First-principles data

structurally distorted (100)-oriented cubic TaN with a bare surface, surface Ta atom (bonded to 5 N, and to C of the adsorbate; 0.6 Å below the adsorbate-free surface's top heavy atom) beside reacted hexafluorobutadiene (split into C4F2 (on N and Ta) and 4 × F (on Ta)), coverage = 0.65/nm2 | r²SCAN ΔSCF on r²SCAN+rVV10 geometries (remark: its lab check passed, but had no case like this; the thin slab distorts; the surface is metastable, as it has a lower form; the slab is probably too thin, so it may be 0.4 eV off; its calibration, in a metal, may not carry over; other products may be lower) | Ta 4f7/2 BE (vs. EF, one-point calibration to experiment): 23.95 eV
Si3N4(0001) (β phase, NH2: 6.0 nm⁻², NH: 6.0 nm⁻²), Ta atom (in Cl3H2NTa; bonded to N and 3 Cl, and to N of the surface) of the adsorbed product of the step N-TaCl4* + NH3 → N-TaCl3(NH2)* + HCl (earlier: TaCl5 binds at N-H and loses Cl as HCl), coverage = 0.67/nm2 | PBEsol ΔSCF on r²SCAN+rVV10 geometries (remark: its lab check passed, but had no case like this; its calibration, in a metal, may not carry over; the product may have lower forms; less sure for a transition metal in a compound) | EB(Ta 4f7/2) (adsorbate-free surface E_vac = 0, calibrated to one experimental line): 28.69 eV
bare Ta(110), surface Ta atom (bonded to 10 Ta, and to O of the adsorbate; level with the adsorbate-free surface's top heavy atom; one of 3 alike) beside the adsorbed product of the step Ru(dmbd)(CO)3 → Ru(dmbd)(CO)2* + CO* (dmbd = 2,3-dimethylbutadiene), coverage 0.81 per nm² | r²SCAN ΔSCF on r²SCAN+rVV10 geometries (remark: its lab check passed, but had no case like this; the product may have lower forms) | Ta 4f7/2 BE (vs. EF, one-point calibration to experiment): 22.18 eV | binding energy offset of the tantalum 4f7/2 photoemission peak from the substrate's own peak: 0.61 eV | initial-state contribution to the Ta 4f7/2 core-level shift relative to the substrate peak: 0.72 eV | relaxation contribution to the Ta 4f7/2 chemical shift with respect to the substrate peak: -0.11 eV
(0001)-oriented α-Al2O3 with its surface hydroxylated to 15.3 bridging OH per nm², Ta atom (in C8H24N4Ta; bonded to 4 N, and to O of the surface) of the adsorbed product of the step O-H* + Ta(NMe2)5 → O-Ta(NMe2)4* + HNMe2, coverage = 0.73/nm2 | PBEsol ΔSCF on r²SCAN+rVV10 geometries (remark: its lab check passed, but had no case like this; its calibration, in a metal, may not carry over; the product may have lower forms; less sure for a transition metal in a compound) | EB(Ta 4f7/2) (adsorbate-free surface E_vac = 0, calibrated to one experimental line): 28.45 eV
bare Ru(0001), Ta atom (bonded to 5 N, and to 2 Ru of the surface) of intact adsorbed Ta(NMe2)5, coverage 0.99 per nm² | PBEsol ΔSCF on r²SCAN+rVV10 geometries (remark: its lab check passed, but had no case like this; its calibration, in a metal, may not carry over; at best metastable, as a reacted form is lower; less sure for a transition metal in a compound) | Ta 4f7/2 BE (vs. EF, one-point calibration to experiment): 23.94 eV
amorphous SiO2 with 4.1 OH per nm², Ta atom (in Cl2Ta; bonded to 2 Cl, and to 3 O of the surface) of the adsorbed product of the step O-H* + (O)2TaCl3* → (O)3TaCl2* + HCl (earlier: TaCl5 binds at O-H and loses Cl as HCl, then the grafted group loses Cl as HCl to another O-H), coverage 0.69 per nm² | HSE06 ΔSCF on r²SCAN+rVV10 geometries (remark: its lab check passed, but had no case like this; one small patch, and a learned potential made the glass; the surface is metastable, as it has a lower form; its calibration, in a metal, may not carry over; the product may have lower forms; less sure for a transition metal in a compound) | EB(Ta 4f7/2) (adsorbate-free surface E_vac = 0, calibrated to one experimental line): 33.35 eV
hydroxylated monoclinic HfO2(-111) surface (2.3 terminal OH/nm², 2.3 bridging OH/nm²), Ta atom (in C10H31N5Ta; bonded to 5 N, and to O of the surface) of reacted Ta(NMe2)5 (turned into C10H31N5Ta (with H from the slab, on Hf and O)), coverage = 0.76/nm2 | PBEsol ΔSCF on r²SCAN+rVV10 geometries (remark: its lab check passed, but had no case like this; its calibration, in a metal, may not carry over; other products may be lower; less sure for a transition metal in a compound) | EB(Ta 4f7/2) (adsorbate-free surface E_vac = 0, calibrated to one experimental line): 28.99 eV